Zr6In2N (space group Fm-3m)
functional: DFT-r2SCAN
unscreened Drude plasma frequency ħω_p: 1.97 eV
lowest-energy plasmon: 15.03 eV
percentage of solar radiation absorbed by an opaque slab: 45 %
visible light transmission (VLT) through a 10 nm film: 24 %
interband ε_2 averaged over 800–2500 nm: 43